First-principles data

Experimentally, AlMn (phase not stated) has a formation enthalpy of -43.4 kJ/mol. With PET-OMat-S (machine-learned potential), we obtain for AlMn (space group Pm3̄m, no. 221) (remark: not the ground state) a heat of formation of -0.27 eV per atom.
With PET-MAD-S 1.6 (machine-learned potential), we obtain for an isolated sheet of MoReS₄ a heat of formation of -0.69 eV per atom.
Calculations on CdHgTe₃Zn (space group Cm, no. 8) with MACE-MPA-0+D3(BJ) (machine-learned potential) yield a heat of formation of -0.27 eV per atom.
As measured, ZnS (zincblende, F-43m) has a formation enthalpy of -1.068 eV/atom (298.15 K). Calculations on rock-salt ZnS (space group Fm-3m) with r2SCAN yield a heat of formation of -0.67 eV per atom.
Calculations on CGeSi₂ (space group R3m, no. 160) with SCAN (remark: doubtful: it includes the strain energy of another functional's geometry) yield a heat of formation of 0.37 eV per atom.
Calculations on Nb4C3Hf (space group P63/mmc) with revPBE (remark: doubtful: it includes the strain energy of another functional's geometry) yield a heat of formation of -0.52 eV per atom.
With SevenNet-l3i5 (machine-learned potential), we obtain for Nb₂S₅ (space group C2/m, no. 12) a heat of formation of -0.65 eV per atom.
Calculations on Mn3Fe8Co (space group R32) with PET-OMat-S (machine-learned potential) yield a heat of formation of 0.04 eV per atom.
Calculations on PbS₄SnTa₂ (space group P6̄m2, no. 187) with PBE (remark: doubtful: it includes the strain energy of another functional's geometry) yield a heat of formation of -0.86 eV per atom.
With PBE, we obtain for Al₃CoNiPt (space group P4mm, no. 99) a heat of formation of -0.72 eV per atom.
Experiment gives AsGa (F-43m) a formation enthalpy of -71 kJ/mol (298 K). With PBEsol, we obtain for WZ AsGa a heat of formation of -0.31 eV per atom.
Calculations on Ge₂SbV (space group P3m1, no. 156) with optB88-vdW (remark: doubtful: it includes the strain energy of another functional's geometry) yield a heat of formation of 0.33 eV per atom.